## β-Si$_3$N$_4$(0001) with 6.0 NH$_2$ and 6.0 NH per nm², after replacing 0.7 NH$_2$ per nm² by Cl, surface unit cell of 1.50 nm²
HSE06//r²SCAN+rVV10 results
vacuum-referenced VBM of the slab's upper half: -5.26 eV
CBM of the slab's upper half vs. vacuum: -0.68 eV

## the gas-phase dissociation NHEt⁺ (rearranged) → C2H5⁺ + NH, parent molecule: ethylaminyl radical
ωB97M-V//ωB97X-D3(BJ) results
remark: not checked against measurements
0 K dissociation energy: 6.07 eV

## amorphous InGaZnO$_4$ with a low mass density of 5.24 g cm⁻³, Ga atom (bonded to 4 O; 3.97 Å from the defect) at an O vacancy holding two H (charge +2; as one H on metal and a hydroxyl; the missing O was bonded to 2 In and 2 Zn; nearest metals In at 2.0 Å, In at 2.2 Å, Zn at 2.2 Å, Zn at 2.3 Å and Ga at 3.4 Å)
r²SCAN results
remark: such values missed their lab check; a learned potential made the glass
gallium-71 quadrupolar coupling C_Q: 20.5 MHz
asymmetry η$_Q$ of the quadrupole coupling tensor: 0.60

## amorphous 4:1:1 indium-gallium-zinc oxide, mean spectrum of 8 random O atoms, defect-free, melt-quenched sample 1, broadened by 1 eV, energy scale aligned to the experimental peak of ZnO
r²SCAN with a full core hole results
remark: not checked against measurements; a learned potential made the glass
O K-edge XAS peak cross-section (1st of 2 peaks): 0.91 Mb
O K-edge absorption cross section at the 2nd of 2 peaks: 0.73 Mb

## a-Ga-Zn-O (cation ratio Ga:Zn = 1:1), Zn atom (neighbours O at 1.90, 1.98 and 1.99 Å; nearest metal Zn at 2.91 Å; 1.93 Å from the defect) with the most spin in its sphere at an O vacancy (charge +1; the missing O was bonded to 1 Ga and 2 Zn; nearest metals Ga at 1.6 Å, Zn at 1.9 Å, Zn at 1.9 Å, Zn at 3.4 Å and Zn at 3.5 Å)
r²SCAN results
remark: not checked against measurements; a learned potential made the glass; the isotropic part lacks core polarization; this form is never the stable one in HSE06
A$_{iso}$(⁶⁷Zn): 242 MHz
⁶⁷Zn HFC tensor principal value of least magnitude: 231 MHz
intermediate-magnitude principal component of the zinc-67 hyperfine interaction: 236 MHz
principal value of A(⁶⁷Zn) with the largest magnitude: 260 MHz

## intermediate in the gas-phase oxidative addition of H$_2$ to CuI to give CuH$_2$I, singlet, both breaking and forming bonds present
ωB97X-D3(BJ) results
interatomic distance for the H–H bond that undergoes cleavage: 0.80 angstrom
Mayer BO for the H-H bond that undergoes cleavage: 0.64
r(Cu–H) for the bond made in the reaction: 1.69 angstrom
MBO(Cu–H) for the bond formed during the reaction: 0.32

## Rh(C2H4)Cp adsorbed on Rh(111)
rev-vdW-DF2 results
remark: this method missed its lab check
formation energy relative to Rh(s), CH$_4$(g) and H$_2$(g): 6.25 eV

## an O vacancy holding two H in amorphous In-Zn oxide (In:Zn = 1:5)
DD-PBE0 results
remark: a learned potential made the glass; not checked against measurements; in r2SCAN it would probably ionise first at some sites; a larger cell would probably lower r2SCAN's barrier at most sites
standard deviation among sites of the lowest energy barrier for two metal-bonded hydrogen atoms to combine into H$_2$ in a single hop (charge 0): 0.25 eV

## 4H-SiC [P63mc], N on C's site next to interstitial F, 4H polytype, charge +1, spin 1/2, on the quasi-cubic site of C, about Cs symmetry, nucleus: Si with 4 C at 1.87 to 1.88 Å, 3.94 Å from the atom with the most spin, mean of 2 alike
PBEsol on HSE06 geometries results
remark: this charge is never the stable one
Voronoi spin population of the atom: 0.008 electrons

## one Au atom adsorbed on the (0001) face of Ru whose fcc hollows are saturated with H
r²SCAN+rVV10 results
nearest-neighbour distance to H at the saddle point for the most facile hop: 1.79 angstrom
elevation above the unadsorbed surface's outermost atom at the activated state of the easiest hop: 1.29 angstrom
net atomic charge from Bader analysis at the saddle of the easiest hop: -0.08 e
absolute value of the Hirshfeld-projected spin moment on the adatom, easiest-hop TS: 0.00 μB

## amorphous HfO$_2$ with 6.7 OH/nm², reaction O-H* + Ru(EtCp)2 → O-Ru(EtCp)* + EtCpH (Ru(EtCp)2 = bis(ethylcyclopentadienyl)ruthenium) at a full inhibitor layer of acetic acid (bound by AcOH + OH* → C2H3O2* + H2O; 6.7 per nm²), less one molecule per cell,, 1.19 nm² periodic slab, gas held at 10 Pa
transition-state theory on rev-vdW-DF2//r²SCAN+rVV10 results
remark: not checked against measurements; a surface atom is drawn up, over an unknown barrier; an unconfirmed saddle; one patch of a glass that a learned potential made; other bonds change too; with estimated vibrations
log10 of net reaction events per site per second at 150 °C, disregarding competing reactions: -25.9
log10 of net reaction events per site per second at 250 °C, disregarding competing reactions: -21.2
log10 of net reaction events per site per second at 350 °C, disregarding competing reactions: -18.0

## reaction cyclo[CH2CH2CH2CH2CH2]* → cyclo[CH2CH2CH2CH2CH]* + H* on Si-terminated C49-TiSi2(021) (axes a < c < b)
harmonic transition-state theory on rev-vdW-DF2 results
remark: this method missed its lab check on barriers
log10 of the forward rate coefficient in s⁻¹ at 200 °C: -0.6
log10 of the forward rate coefficient in s⁻¹ at 300 °C: 1.7
log10 of the forward rate coefficient in s⁻¹ at 400 °C: 3.2
300 °C reverse rate constant per site at unit coverages, log10(k/s⁻¹): -2.4
log10 of the reaction probability per incident gas molecule at 300 °C: -10.9

## gaseous MoFCl5⁺, doublet, cation of: pentachlorofluoromolybdenum
ωB97X-D3(BJ) results
stockholder (Hirshfeld) charge on Mo: 0.81 e
stockholder (Hirshfeld) charge on F: -0.15 e
min. signed Hirshfeld charge on one Cl atom: 0.03 e
max. Hirshfeld charge on one Cl atom: 0.08 e
Hirshfeld spin population on the Mo atom: 0.01
Hirshfeld spin population on the F atom: 0.00

## an isolated pair of neutral Li and Pt atoms, lowest electronic state found, relative to the separate atoms
scalar-relativistic PBE0 results
remark: not checked against measurements; lacks spin-orbit coupling, which matters here
interatomic potential energy U(r) at r = 0.7 Å: 123.9 eV
interatomic potential energy U(r) at r = 0.8 Å: 74.10 eV
interatomic potential energy U(r) at r = 0.9 Å: 44.65 eV
interatomic potential energy U(r) at r = 1 Å: 26.95 eV
interatomic potential energy U(r) at r = 1.1 Å: 16.22 eV
interatomic potential energy U(r) at r = 1.2 Å: 9.663 eV

## reaction iPr-amd* → CH3CH(CH3)NCCH3* + CH3CH(CH3)N* on Ni/Si-terminated NiSi(111), iPr-amd: N,N'-diisopropylacetamidinate
harmonic transition-state theory on optB88-vdW//rev-vdW-DF2 results
remark: the same calculation in rev-vdW-DF2 missed its lab check on barriers
log10 of the forward rate coefficient in s⁻¹ at 200 °C: 8.2
log10 of the forward rate coefficient in s⁻¹ at 300 °C: 9.0
log10 of the forward rate coefficient in s⁻¹ at 400 °C: 9.7
300 °C reverse rate constant per site at unit coverages, log10(k/s⁻¹): 1.6

## gaseous AlH2F
HSE06-D3(BJ)//r²SCAN+rVV10 results
remark: only r2SCAN+rVV10 has a lab check's verdict
dimerisation energy per dimer formed, with bound dimers negative: -1.93 eV

## gas-phase reaction Sc(SiH3)3 → Sc(SiH3)2 + SiH3
PBE0-D3(BJ) results
remark: not checked against measurements
bond-breaking enthalpy at 298 K: 208.9 kJ/mol
reaction entropy ΔS$_r$ (298 K, 1 bar): 128 J/(mol K)

## TaC [Fm-3m], interstitial Ti (Ti$_{\mathrm{i}}$) diffusion
r²SCAN results
remark: not checked against measurements
migration barrier in all three dimensions: 0.71 eV
solution energy at the highest saddle point, relative to bulk Ti: 9.61 eV

## hydroxylated m-ZrO$_2$(-111) (4.5 bridging OH nm⁻²) after exchange of 1.5 OH nm⁻² for Br, reaction OH(surface) + HBr(g) → Br(surface) + H2O(g), surface unit cell of 1.33 nm²
RPBE//r²SCAN+rVV10 results
remark: not checked against measurements
cumulative average reaction energy up to this coverage, starting from zero: -0.58 eV
mean differential reaction energy over the coverage step from 0.8 per nm² to this coverage: -0.55 eV

## a-In-Ga-O (cation ratio In:Ga = 2:1), In atom (bonded to 5 O; 2.87 Å from the defect) at an O vacancy holding one H (charge -1; as H on metal; the missing O was bonded to 2 In and 1 Ga; nearest metals In at 1.4 Å, In at 1.9 Å, Ga at 2.2 Å, In at 3.4 Å and In at 3.4 Å)
LAK on r²SCAN geometries results
remark: such values missed their lab check, which had only other elements; a learned potential made the glass; metals trap two of the electrons, and in HSE06 such forms are almost never as stable as charge +1
¹¹⁵In NMR quadrupolar coupling parameter C_Q: 285 MHz

## dissociation of adsorbed SiClF$_2$ into SiClF* and F* on Si-terminated CoSi$_2$(111)
RPBE//rev-vdW-DF2 results
forward activation barrier from the adsorbed reactant: 0.60 eV

## gas-phase reaction GeH2(NMe3) → GeH2 + NMe3
a collision-limit estimate on PBE0-D3(BJ) results
remark: not checked against measurements
log10 of the upper-bound first-order rate constant (s⁻¹) in the high-pressure limit at 200 °C: 4.4
log10 of the upper-bound first-order rate constant (s⁻¹) in the high-pressure limit at 300 °C: 6.6
log10 of the upper-bound first-order rate constant (s⁻¹) in the high-pressure limit at 400 °C: 8.2

## rutile TiO$_2$ [P4$_2$/mnm], Fe-on-Ti substitution (Fe$_{\mathrm{Ti}}$), charge +1, spin 3/2, about C2v symmetry, nucleus: O with 3 Ti at 1.92 to 2.03 Å, 3.54 Å from the atom with the most spin, mean of 2 alike
r²SCAN on HSE06 geometries results
remark: this charge is never the stable one; the ground state is unsure
Voronoi spin population of the atom: 0.006 electrons

## clean copper (111) surface, reaction [C2H3O2]* + HfCp2Cl2 → Cl* + [C2H3O2]Hf(C5H5)2Cl* (HfCp2Cl2 = dichlorobis(cyclopentadienyl)hafnium) at a full inhibitor layer of acetic acid (bound by AcOH → C2H3O2* + ½ H2; 6.7 per nm²), 1.48 nm² periodic slab, gas held at 10 Pa
transition-state theory on rev-vdW-DF2//r²SCAN+rVV10 results
remark: not checked against measurements; a higher saddle may lie on the way; a surface atom is drawn up, over an unknown barrier; an unconfirmed saddle; the product can fall back, so it assumes a further step that takes 1 s; with estimated vibrations
log10 of net reaction events per site per second at 150 °C, disregarding competing reactions: -22.9
log10 of net reaction events per site per second at 250 °C, disregarding competing reactions: -21.3
log10 of net reaction events per site per second at 350 °C, disregarding competing reactions: -20.2

## amorphous SiO2 with 4.1 OH per nm², C atom (in a molecule with no bond to the surface; bonded to H, 2 C and Ru; C-C 1.43 to 1.52 Å, C-Ru 2.18 Å; one of 4 alike) of intact adsorbed (benzene)(1,3-cyclohexadiene)ruthenium, coverage 0.69 per nm²
r²SCAN+rVV10 results
remark: one small patch, and a learned potential made the glass; the surface is metastable, as it has a lower form
bond distance R(C–H): 1.09 angstrom
z − z(top heavy atom of the adsorbate-free surface): 2.4 angstrom

## SiH$_3$SiHSiH$_3$ adsorbed on Si-terminated IrSi(011) (axes b < a < c)
rev-vdW-DF2 results
remark: an adsorbate has partly split; some starts fell apart, so it may be short-lived
minimum adsorbate–surface Si–Ir distance: 2.35 angstrom
nearest-neighbour distance from adsorbate Si to surface Si: 2.51 angstrom
minimum adsorbate–surface H–Si distance: 1.72 angstrom
r$_{max}$(Si–H), adsorbate-internal bonds: 1.64 angstrom
longest Si-Si bond length in the adsorbate: 2.81 angstrom

## amorphous Al$_2$O$_3$ with 7.2 OH/nm², reaction HexSH → C6H13S* + H* (by S-H scission; HexSH = hexanethiol), 1.11 nm² surface unit cell
r²SCAN+rVV10 results
remark: one patch of a glass that a learned potential made; the slab has a lower form
d$_{TS}$(H–O) of the bond formed in the reaction: 1.19 angstrom
d$_{TS}$(S–Al) of the bond formed in the reaction: 2.39 angstrom
S–H separation at the saddle point for the bond that breaks: 1.70 angstrom
lower limit of the transition-state imaginary frequency: 637 cm⁻¹

## amorphous 1:3:6 indium-gallium-zinc oxide, 13 O atoms (those within 4 Å of the defect) at an O vacancy (charge 0; the missing O was bonded to 1 In, 1 Ga and 1 Zn; nearest metals Ga at 1.7 Å, In at 1.8 Å, Zn at 2.5 Å, Zn at 3.3 Å and Zn at 3.5 Å)
r²SCAN results
remark: not checked against measurements; a learned potential made the glass
mean initial-state chemical shift in O 1s binding energy with respect to the same sites in the defect-free host: 0.01 eV

## Ta$_2$O$_5$ with an amorphous structure, reaction Ta-O + H2O → Ta-OH + H-O of one molecule with one Ta-O bond, averaged over 3 representative bonds
rev-vdW-DF2 on r²SCAN+rVV10 geometries results
remark: barely checked against measurements; a learned potential made the glass; probably about 0.2 eV too low, to judge by coupled cluster on molecules; the search is unsure in glasses with a metal; at some sites the attacked bond doesn't fully break; at some sites a higher saddle may lie on the way
transition-state energy relative to the gas-phase molecule and pristine glass: 1.16 eV

## a free-standing (110) film of 12 cation layers cut from rock salt (Fm-3m) ZnO, bare
r²SCAN+rVV10 results
remark: this method missed its lab check
interlayer relaxation between cation layers 1 and 2 relative to the bulk (numbered from the surface, averaged over both faces): -14.3 %
interlayer relaxation between cation layers 2 and 3 relative to the bulk (numbered from the surface, averaged over both faces): 8.8 %
interlayer relaxation between cation layers 3 and 4 relative to the bulk (numbered from the surface, averaged over both faces): -3.7 %
interlayer relaxation between cation layers 4 and 5 relative to the bulk (numbered from the surface, averaged over both faces): 2.0 %
interlayer relaxation between cation layers 5 and 6 relative to the bulk (numbered from the surface, averaged over both faces): -1.0 %
interlayer relaxation between cation layers 6 and 7 relative to the bulk (numbered from the surface, averaged over both faces): 0.9 %

## wurtzite AlN with Zn on 16.7% of the cation sites and Hf on 16.7% of the cation sites, (0001) film at +1% biaxial strain, one quasi-random Al32Zn8Hf8N48 cell
GGA-PBEsol results
remark: not checked against measurements
c-axis longitudinal acoustic velocity with piezoelectric stiffening: 7.15 km s⁻¹

## CH$_3$OH* dissociation to CH$_3$O* + H* on F/Mo(110) with 7.1 F atoms/nm², 1.12 nm² surface supercell
harmonic transition-state theory on RPBE//rev-vdW-DF2 results
remark: the barrier may be too high, as the path starts above the reactants' lowest state; the layer rearranges into a higher form than its reference, and a lower one may exist; any barrier to entering the layer is left out
log10 of the reactive sticking coefficient at 300 °C, neglecting site blocking by the layer: -7.5